crystal & space group & case & theory & remark & result \\
\hline
Sc$_{3}$C$_{2}$ & P$\bar{3}$m1 & neutral V$_{C}$ defect, 35-atom cell & r²SCAN & - & density of states within about 0.4 eV of the Fermi level 0.411 states/eV per atom \\
Ni$_{6}$SnSe$_{2}$(100) surface & I4mm & 7.3 Å film & r2SCAN+rVV10 & - & density of states within about 0.2 eV of the Fermi level 0.765 states/eV per atom \\
FeAl$_{6}$Ge$_{2}$ & P31m & Pb$_{Ge}$ defect, 1 in 12 & HISS & doubtful: the cells may differ in a second way, such as a distortion that only some of them made, so their differences needn't come from the stated change & density of states within about 0.4 eV of the Fermi level 0.179 states/eV per atom \\
InAl2P2As & Imm2 & - & PBEsol & - & bulk modulus 75 GPa \\
In2AlSb3 & Imm2 & (010) surface, 13.6 Å film & PBEsol & - & surface energy 0.45 J/m2 \\
Zr$_{10}$Cu$_{4}$InGa & Cmmm & - & r²SCAN & - & density 7.268 g/cm³; mean distance to the nearest neighbour 2.879 Å; lattice constant a 6.125 Å; lattice constant b 16.46 Å; lattice constant c 6.122 Å; mean distance from In to its 12 nearest neighbours 3.114 Å \\
TiW$_{3}$(010) surface & Immm & 4.4 Å film & HSE06 & doubtful: it includes the strain energy of another functional's geometry & surface energy 3.19 J/m2 \\
SrNi$_{2}$Sb$_{2}$ & P4/nmm & - & MGGAC & - & calculated band gap 0.00 eV \\